Calculated properties

Q: What does a mean-field microkinetic model on r2SCAN+rVV10//rev-vdW-DF2 (worse than guessing on published processes) give for thermal ALD of Ru on Ru(10-11) from Ru(CH2CHCHCH2)(PhEt), then O3, then H2 (doses: 10 Pa for 2 s then 100 Pa for 10 s then 100 Pa for 10 s, with 5 s purges, PhEt: ethylbenzene) (remark: this model missed its lab check; the precursor already loosens a ligand as it lands; the model has no sink for the precursor's carbon, so any that stays limits growth; saturation is unsure, as dense layers rebuild the surface; self-limited growth)?
A: The net per-cycle Ru growth at 200 °C is 1.2 atoms/nm², the net per-cycle Ru growth at 300 °C is 1.5 atoms/nm² and the net per-cycle Ru growth at 400 °C is 1.6 atoms/nm².